Calculated properties

LAK on r²SCAN geometries run on amorphous In-Ga-Zn-O (In:Ga:Zn = 3:1:1), Zn atom (bonded to 5 O; to 4 O without the defect; 3.97 Å from the defect) at interstitial H (charge -1; as H on metal; nearest metals Zn at 1.6 Å, Ga at 1.8 Å, In at 3.1 Å, In at 3.3 Å and In at 3.3 Å) (remark: such values missed their lab check; a learned potential made the glass; usually not the lowest form at this charge) finished: ⁶⁷Zn quadrupolar coupling constant C_Q = 18.6 MHz
rev-vdW-DF2 run on reaction Co(EtCp)2* → Co(EtCp)* + (EtCp)* on Si-terminated CoSi2(111) precovered with 2.7 N(CH3)2 per nm², in-plane cell area 1.49 nm² (remark: this method missed its lab check on clean surfaces' barriers) finished: activation barrier relative to the adsorbed reactant = 2.51 eV, apparent activation energy relative to the gas-phase reactant = 1.13 eV
DLPNO-CCSD(T)/CBS//B3LYP-D4 plus ωB97M-V/SMD solvation with no outer waters run on aqueous redox couple [SbOF4(OH)]²⁻/[SbF4(OH)]²⁻, written as [SbOF4(OH)]²⁻ + 2 H⁺ + 2 e⁻ ⇌ [SbF4(OH)]²⁻ + H2O (remark: the same calculation in ωB97M-V/SMD missed its lab check; the method's mean absolute error on like measurements is 0.29 V) finished: standard electrode potential vs SHE = 0.46 V
r²SCAN on r²SCAN+rVV10 geometries run on (2×1)-reconstructed Ge(100) surface with each dimer atom capped by one H, Ga atom (in C2H6Ga; bonded to 2 C, and to Ge of the surface) of reacted GaMe3 (split into C2H6Ga (on Ge) and CH3 (on Ge)), adsorption density 0.78 nm⁻² (remark: other products may be lower) finished: ground-state q_Bader(Ga) = 1.02 e, Bader charge on Ga in the core-hole state, including the charge of the hole = 1.08 e, core-hole-induced increase in the adsorbate's Bader electron count (overestimates CT) = 0.60
PBEsol ΔSCF on r²SCAN+rVV10 geometries run on amorphous HfO2 with 6.7 OH per nm², O atom (in a molecule with no bond to the surface; bonded to C; one of 6 alike) of intact adsorbed Mo(CO)6, coverage 0.84 per nm² (remark: not checked against measurements; one small patch, and a learned potential made the glass) finished: core-level O 1s binding-energy shift relative to O bonded to C in gaseous hexacarbonylmolybdenum = -1.09 eV
PBEsol on rescaled r²SCAN geometries run on hexagonal niobium diboride (P6/mmm), Cl bound to the Nb vacancy, 10 B and 2 Nb around Cl, counting Nb vacancy formation relative to pure Nb, Cl supplied by HCl with loss of H2 (remark: not checked against measurements; the real crystal is probably full of vacancies, unlike this ideal one) finished: solution energy without ZPE correction = 8.33 eV, energy of solution corrected for zero-point vibrations using r2SCAN frequencies = 8.33 eV
harmonic transition-state theory on rev-vdW-DF2 run on the reaction Ir(cyclo[CCHCHCHCH])(CO)2* → Ir(CO)2* + cyclo[CCHCHCHCH]* on Ir(111) (remark: this method missed its lab check on barriers; an adsorbate's ring lies on the surface, and has nearly left its metal) finished: log10 of the forward rate constant in s⁻¹ at 200 °C = 4.6, log10 of the forward rate constant in s⁻¹ at 300 °C = 6.2, log10 of the forward rate constant in s⁻¹ at 400 °C = 7.4
HSE run on zinc-blende gallium(III) arsenide, H_i-Sn_Ga, charge +1, spin 1/2, about C3v symmetry, nucleus: Ga with 4 As at 2.44 to 2.48 Å and 1 H at 2.74 Å, 4.1 Å from the atom with the most spin, mean of 3 alike (remark: this charge is never the stable one) finished: atomic spin population (Voronoi partitioning) = 0.013 electrons, atomic s spin population ρs (PAW sphere) = 0.004 electrons, Np↑ − Np↓ in the atom's PAW sphere = 0.007 electrons, atomic d spin population ρd (PAW sphere) = 0.001 electrons
RPBE ΔSCF on r²SCAN+rVV10 geometries run on TiN(111) slab capped by a complete layer of NH in place of the next N plane, surface N atom (bonded to 3 Ti, and to B of the adsorbate; 0.1 Å above the adsorbate-free surface's top heavy atom) beside the adsorbed product of the step N-H* + BCl3 → N-BCl2* + HCl, adsorption density 1.08 nm⁻² (remark: its lab check passed, but had no case like this; an idealized termination; the product may have lower forms) finished: N 1s core-level binding energy (CLBE, Fermi-level reference, aligned to one measured peak) = 396.73 eV, N 1s core-level shift with respect to the substrate line = -0.49 eV
r²SCAN ΔSCF on r²SCAN+rVV10 geometries run on hydroxylated wurtzite ZnO(0001) surface with 5.6 OH per nm² in bridge sites, surface Zn atom (bonded to 4 O, and to O of the adsorbate; 1.2 Å below the adsorbate-free surface's top heavy atom; one of 2 alike) beside intact adsorbed hexafluoroacetylacetone (enol), adsorption density 0.92 nm⁻² (remark: its lab check passed, but had no case like this; the slab has an unscreened polarization field; a bond of the surface opens) finished: Zn 2p3/2 final-state shift vs. the substrate line = 0.30 eV
DFT-LDA run on SnS-type monolayer of SnSiTe2 (Si and Te above, Sn and Te below), high-symmetry nonpolar form, at the FE lattice parameters (remark: not checked against measurements) finished: total energy minus that of the polar form = 63.47 meV per 4-atom cell
TASK on r²SCAN geometries run on β-phase Ga2O3 (C2/m) at a doping level of 1.6×10²¹ cm⁻³ (P substituting for 4.17% of the Ga atoms), ordered array of neutral impurities, 4 nearest-neighbor O, pure host's r2SCAN lattice, local symmetry Cs, spin-orbit coupling neglected (remark: not checked against measurements; another form is close in energy, and other methods may prefer it; one dopant per cell can't show mixed charge states) finished: host-band free-carrier count per dopant = 0.00